Calculated properties

Within HSE06-D3(BJ)//r2SCAN+rVV10, the reaction [C2H3O2]* + HfCp2Me2 → Me* + [C2H3O2]Hf(C5H5)2Me (HfCp2Me2 = bis(cyclopentadienyl)dimethylhafnium) at a full inhibitor layer of acetic acid (bound by AcOH + NH2* → C2H3O2* + NH3; 4.3 per nm²) on amorphous Si3N4 with surface densities of 4.3 NH2 and 4.3 NH per nm² (slab cell with a surface area of 1.16 nm²) (remark: not checked against measurements; its edge-sharing tetrahedra may be unusually reactive; one patch of a glass that a learned potential made; other bonds change too; the slab has a lower form) is found to have a reaction energy before product desorption, relative to the separated reactants of -1.38 eV and an E(separated products) − E(separated reactants) of -0.72 eV. Within CCSD(T)//ωB97X-D3(BJ), the gas-phase dissociative ionization e⁻ + B(allyl)Cl2 → B(allyl)Cl + Cl⁺ + 2 e⁻ (remark: not checked against measurements) is found to have a thermodynamic threshold energy at 0 K of 17.50 eV. 4H-SiC (P63mc) doped with antimony to 1.0×10²¹ cm⁻³ (2.08% of the silicon sites) (neutral dopant in a periodic supercell, hexagonal site with 4 C neighbors, undoped r2SCAN lattice parameters, 3m site symmetry, without SOC) was studied in r²SCAN (remark: not checked against measurements; another form is close in energy, and other methods may prefer it), where its free electrons per dopant equals 1. Vacancy-assisted Ru migration in Ta2N (space group No. 162) (replacing tantalum, with a tantalum-site vacancy as its partner) was studied in optB86b-vdW on r2SCAN geometries (remark: not checked against measurements; activation energies built on it missed their lab check), where its migration barrier within the (001) plane equals 3.31 eV, its E_m (3D), upper bound equals 3.54 eV and its highest transition-state energy among the impurity hops, referenced to the ground-state impurity–vacancy complex equals 2.86 eV. An Al-on-In substitution in bixbyite In2O3 (space group No. 206) (In(S6) site, q = +2) was studied in r²SCAN, where its d(Al–O) to the closest O atom equals 1.84 Å, its radial force constant of the shortest Al–O pair equals 8.1 eV/Å², its Al–O distance to the 2nd nearest O atom equals 1.85 Å, its bond-stretching force constant between aluminum and its 2nd closest oxygen atom equals 7.3 eV/Å², its separation between aluminum and its 3rd closest neighbouring oxygen atom equals 1.87 Å and its Al–O bond-stretching force constant k (3rd closest O atom) equals 8.7 eV/Å². The reaction O-[C3H9Si]* + Zr(NMe2)4 → O-Zr(NMe2)3* + [C3H9Si]NMe2 (Zr(NMe2)4 = tetrakis(dimethylamido)zirconium) at a full inhibitor layer of (dimethylamino)trimethylsilane (bound by SiMe3(NMe2) + H* → SiC3H9* + C2H7N; 2.8 per nm²) on a-SiO2 slab with 4.1 surface OH per nm² (at a gas pressure of 10 Pa, in a 1.45 nm² simulation cell) was studied in transition-state theory on HSE06-D3(BJ)//r2SCAN+rVV10 (remark: not checked against measurements; one patch of a glass that a learned potential made; the slab has a lower form; with estimated vibrations), where its log10(net TOF / s⁻¹) at 150 °C, without competing reactions equals -27.1, its log10(net TOF / s⁻¹) at 250 °C, without competing reactions equals -23.1 and its log10(net TOF / s⁻¹) at 350 °C, without competing reactions equals -20.4. TiCl4 adsorbed on a full inhibitor layer of (dimethylamino)trimethylsilane (bound by SiMe3(NMe2) → SiC5H14N* + ½ H2; 1.9 per nm²), less one molecule per cell, on clean Ru(0001) surface (slab cell with a surface area of 1.57 nm²) was studied in optB88-vdW//r2SCAN+rVV10 (remark: not checked against measurements), where its molecular adsorption energy (negative if bound) equals -3.15 eV. Within ωB97M-V//PBE0-D3(BJ), the gas-phase reaction SiH2Br2 → SiBr2 + H2 (remark: this method missed its lab check on main-group barriers) is found to have an enthalpy barrier at 298 K for one step of 289.9 kJ/mol. a-In-Ga-Zn-O (In:Ga:Zn = 1:1:2) containing an H_i defect (q = +1, O–H group with O–Zn = 2.13 Å, O–In = 2.17, 2.39 Å, H···O = 1.58 Å to the next O) was studied in r²SCAN (remark: a learned potential made the glass; this method's wavenumbers just missed their lab check), where its harmonic wavenumber of the O–H stretching mode equals 2694 cm-1, its d(O–H) equals 1.019 Å and its q_Bader(H) equals 0.62 e. Interstitial Li in zinc-blende BP (space group F-43m) (charge +1, no free-carrier scattering, 1e20 defects/cm³) was studied in r2SCAN + T-matrix and Boltzmann transport (remark: this method missed its lab check on dopants that give free carriers), where its suppression of the phonon thermal conductivity at 300 K equals 22 % and its additional thermal resistivity at 300 K equals 0.59 m K/kW. Within CCSD(T)//ωB97X-D3(BJ), the gas-phase dissociative electron attachment e⁻ + PhNHMe → C7H8N (SMILES C[N]c1ccccc1) + H⁻ (parent molecule: N-methylaniline) (remark: not checked against measurements) is found to have a thermodynamic threshold energy at 0 K of 3.05 eV. a free-standing (101) slab of tetragonal (P42/nmc) Hf0.5Zr0.5O2 with 5 cation layers (indices based on a 3.6 × 3.6 × 5.2 Å unit cell, layered Hf/Zr ordering, 4 adsorbed H2O per face, 45 Å² surface cell) was studied in r2SCAN+rVV10 (remark: the same calculation in HSE06 missed its lab check; it may have no barrier to the lower form; sensitive to the arrangement of H; only metastable; the k-mesh can miss a band edge), where its ionization energy from the bulk VBM at the surface with the higher vacuum level equals 5.80 eV and its bulk-referenced ionization potential on the side with the lower vacuum level equals 5.77 eV. Within HSE06 (relaxed in HSE06), molecular O2 at an interstitial site in a-In-Ga-O (In:Ga atomic ratio 1:5) (cavity-adjacent position occupied in the 0 charge state by spin-triplet O2, both O atoms uncoordinated by metal, ε_F at the CBM, chemical potential taken from O2 gas) (remark: a learned potential made the glass; not checked against measurements, and a related check on crystals missed; without dispersion; one site in one model) is found to have a formation energy at charge 0 of 0.92 eV and a formation energy at charge -1 of -0.18 eV. A surface O atom (bonded to H and Al, and to Si of the adsorbate; donating an H bond to O; 0.3 Å above the adsorbate-free surface's top heavy atom) beside intact adsorbed SiF4 on hydroxylated α-Al2O3(0001) (15.3 bridging OH/nm²) (coverage = 0.73/nm2) was studied in r2SCAN ΔSCF on r2SCAN+rVV10 geometries (remark: its lab check passed, but had no case like this; a bond of the surface opens), where its O 1s core-level binding energy (CLBE, from the surface's pre-adsorption vacuum level, aligned to one measured peak) equals 537.21 eV, its oxygen 1s core-electron binding energy shift (ΔCEBE) from the same level in the substrate equals 2.97 eV, its O 1s XPS shift due to initial-state effects, measured from the substrate's own peak equals 2.31 eV and its core-hole screening contribution to the O 1s BE shift relative to the substrate signal equals 0.66 eV. Within r2SCAN+rVV10//rev-vdW-DF2, surface-bound MoNBr on (001)-oriented, Mo/N-terminated beta-phase Mo2N (remark: the same calculation in rev-vdW-DF2 missed its lab check) is found to have a ΔE_f [Mo(s), HBr(g), NH3(g), H2(g) reference] of -1.45 eV. the gas-phase reaction Al(CH2CHCH2)(CH3)2 → Al(CH3) + CH3CH2CHCH2 was studied in r2SCAN-D4//PBE0-D3(BJ) (remark: the same calculation in ωB97M-V missed its lab check on main-group barriers), where its enthalpy barrier at 298 K for one step equals 236.9 kJ/mol. Within r²SCAN, the W-S pair (W on Cu's site and S on Cu's site) in Cu (space group Fm-3m) (108-site supercell, 4.55 Å apart, on lattice sites 4.37 Å apart, sharing 2 host neighbours) is found to have a closest S-Cu contact of 2.45 Å and a displacement of S from the ideal lattice site of 0.16 Å. Within r2SCAN ΔSCF, an O atom (neighbours Ga at 1.90 Å (which has 4 O), Ga at 2.06 Å (5 O), In at 2.32 Å (5 O), In at 2.32 Å (5 O); 2.76 Å from the defect) at an O vacancy holding one H (charge +1; as H on metal; the missing O was bonded to 3 In and 1 Zn; nearest metals Zn at 1.8 Å, In at 2.1 Å, In at 2.4 Å, In at 2.5 Å and Ga at 3.6 Å) in InGaZnO4 with an amorphous structure (remark: not checked against measurements; a learned potential made the glass; without the cell's charged background, about 0.2 eV higher per unit of positive charge) is found to have an O 1s binding energy relative to the average for oxygen in the defect-free film of 0.42 eV. The reaction Hf(MeCp)2Me(OMe) → C14H19HfO* + H* (by C-H scission; Hf(MeCp)2Me(OMe) = methoxo(methyl)bis(methylcyclopentadienyl)hafnium) at a full inhibitor layer of trimethoxy(propyl)silane (bound by Si(nPr)(OMe)3 → SiC5H13O2* + CH2O* + ½ H2; 2.0 per nm²) on clean W(110) surface (at a gas pressure of 10 Pa, in a 1.48 nm² simulation cell) was studied in transition-state theory on rev-vdW-DF2//r2SCAN+rVV10 (remark: not checked against measurements; the reference layer relaxed to a lower form; with estimated vibrations), where its Arrhenius activation energy of the surface reaction starting from the adsorbed state at 250 °C equals 1.78 eV, its log10 of the rate constant from the adsorbed state in s⁻¹ at 250 °C equals -6.5 and its log10 of the reaction probability per impingement at T = 250 °C equals -16.6. Within rev-vdW-DF2//r2SCAN+rVV10, the reaction GeH4(g) → GeH3* + H* (dissociative adsorption; GeH3 goes to the Al rest atom and H to the Al adatom) at an adatom and the nearest rest atom (bare Al and bare Al) on clean AlN(0001)-2×2 with Al adatoms (1.00 nm² cell) (remark: r2SCAN+rVV10 missed its lab check on barriers; one fragment hasn't reached its own site) is found to have a ΔE‡ (from the adsorbed state) of 0.21 eV, an energy of the transition state above the separated reactants of -0.25 eV and an overall reaction barrier, maximum energy rise from any state to a subsequent state of 0.21 eV. Within r2SCAN+rVV10 on r2SCAN geometries, copper interstitial in amorphous La2O3 (defect charge +1, E_F at mid-gap, mean over cells (lowest-energy site in each)) (remark: not checked against measurements; a learned potential made the glass; the glass settled further in some cells) is found to have a solution energy with respect to elemental bulk Cu of 0.02 eV and a formation energy with μ_Cu set to the energy of an isolated Cu atom of -4.11 eV. the Si-O bond-breaking step in wet etching of Ga silicate by aqueous OH⁻ (cluster model Si(OH)3-OGa(OH)2(H2O)) (with 3 extra explicit water molecules and 1 M etchant, via an associative route other than the lowest route identified) was studied in LC-ωPBE-D3(BJ)/SMD//B3LYP-D4 (remark: this method missed its lab check; the metal has fewer neighbors than in many solids, so may react far more easily than its film; the metal may hold too few waters; forms with a further bridge, which can be much lower, were left out), where its overall free-energy barrier ΔG‡ (25 °C, largest climb from the reactants or any earlier minimum) equals 100.3 kJ/mol. the decomposition of SiHF* into SiF* and H* over the Mo/Si-terminated (110) facet of MoSi2 in its tetragonal phase was studied in RPBE//rev-vdW-DF2 (remark: not checked against measurements), where its ΔE_rxn (species adsorbed separately) equals 0.13 eV. The reaction O-H* + Ru(EtCp)(NC4H4) → O-Ru(EtCp)* + pyrrole (Ru(EtCp)(NC4H4) = (ethylcyclopentadienyl)(pyrrolyl)ruthenium) on a-HfO2 slab with 6.7 surface OH per nm² (slab cell with a surface area of 1.19 nm²) was studied in r2SCAN+rVV10 (remark: one patch of a glass that a learned potential made), where its length of the new Ru-O bond in the product equals 2.10 Å. Within r2SCAN+rVV10, the reaction MoCl5 → MoCl4* + Cl* at a full inhibitor layer of acetic acid (bound by AcOH → C2H3O2* + ½ H2; 7.2 per nm²), less one molecule per cell, on clean Pt(111) surface (slab cell with a surface area of 1.67 nm²) (remark: not checked against measurements; the inhibitors move aside, over an unknown barrier) is found to have a saddle-point energy relative to the isolated reactants of -0.22 eV, a change in transition-state energy on inhibition, inhibited minus uninhibited, most favourable site on each surface of 2.88 eV and a reaction energy before product desorption, relative to the separated reactants of -0.25 eV. A Ga atom (neighbours O at 1.81, 1.82 and 1.82 Å; nearest metal Ga at 2.78 Å; 1.75 Å from the defect) at an O vacancy (charge +1; the missing O was bonded to 2 Ga and 1 Zn; nearest metals Ga at 1.7 Å, Ga at 1.8 Å, Zn at 2.6 Å, Zn at 3.2 Å and Ga at 3.3 Å) in amorphous In-Ga-Zn-O (In:Ga:Zn = 1:3:6) was studied in HSE06 on r2SCAN geometries (remark: a learned potential made the glass; this form is never the stable one in HSE06), where its s contribution to the local spin moment in the PAW sphere equals 0.041 electrons, its p component of the local spin magnetization in the PAW sphere equals 0.087 electrons and its atomic d spin population ρ_d within the PAW radius equals 0.014 electrons. Within harmonic transition-state theory on RPBE//rev-vdW-DF2, the reaction Si2Cl6* → 2 SiCl3* on Si-terminated IrSi(011) (axes b < a < c) (remark: only an estimate, as no saddle converged; the reactant is unbound in this method, so this means little) is found to have a log10(k_f/s⁻¹) at 200 °C of 0.4, a log10(k_f/s⁻¹) at 300 °C of 2.5 and a log10(k_f/s⁻¹) at 400 °C of 4.0. Within r2SCAN+rVV10 on rev-vdW-DF2 geometries, an ordered monolayer of the thiol C12H26S (R-SH → RS* + H*, R = dodecyl, H* on a surface anion) on bare wurtzite ZnO(10-10) (remark: not checked against measurements; a small difference, which magnifies errors) is found to have a reaction energy ΔE_r per molecule inserted into the monolayer (from 2.98 to 3.98 molecules/nm², negative if downhill) of -2.6 eV and a reaction energy ΔE_r per molecule inserted into the monolayer (from 3.98 to 4.47 molecules/nm², negative if downhill) of -2.6 eV. Sr2Pd2Al (space group No. 43) (geometry optimized at the r²SCAN level, axis convention c < a < b) was studied in HSE06 + Boltzmann transport with a constant mean free path (remark: the same calculation in r2SCAN missed its lab check; the mean Hall coefficient's sign depends on the scattering that is assumed), where its initial slope dρ_H/dB of the ordinary Hall resistivity for B ∥ a at 295 K (negative if electron-like) equals -4.29 ×10⁻¹⁰ m³/C, its ordinary Hall coefficient R_0 at 295 K in a weak field parallel to b (negative for electron-like carriers) equals 0.207 ×10⁻¹⁰ m³/C, its ordinary weak-field Hall coefficient at 295 K with the field along the c axis (negative for electron-like carriers) equals -0.453 ×10⁻¹⁰ m³/C and its ordinary Hall coefficient R_0 in the weak-field limit at 295 K, averaged over directions (negative for electron-like carriers) equals -1.51 ×10⁻¹⁰ m³/C. Ca and Ta co-doped wurtzite GaN (25% and 12.5% of cation sites, respectively) (unstressed single-domain crystal, disorder represented by a single Ga30Ca12Ta6N48 quasirandom cell) was studied in LDA (remark: the same calculation in r2SCAN+rVV10 missed its lab check), where its piezoelectric coefficient d31 equals -5.0 pm/V and its piezoelectric coefficient d15 equals -10.3 pm/V. Within rev-vdW-DF2, the conversion of Al(CH3CH(CH2)CH3)2* and RhCl(CO)2* into Al(CH3CH(CH2)CH3)2Cl* and Rh(CO)2* on aluminum/rhodium-terminated RhAl(110) (remark: this method puts whole depositions too far uphill; an adsorbate has partly split) is found to have a ΔE_rxn (species adsorbed separately) of -0.69 eV. the iron–bismuth neutral-atom pair in isolation (most stable electronic state found within the spin-unrestricted approach) was studied in scalar-relativistic MP2 (remark: less sure, as one determinant describes the pair poorly; unlike r2SCAN's), where its net number of unpaired electrons at 1.5 Å equals 5.